LDA predicts that CHf4N4V [R3m, No. 160] (remark: doubtful: it includes the strain energy of another functional's geometry) has an energy of formation of -1.8 eV/atom.

r2SCAN gives HgAl5 [P-6m2] an energy of formation of 0.1 eV/atom.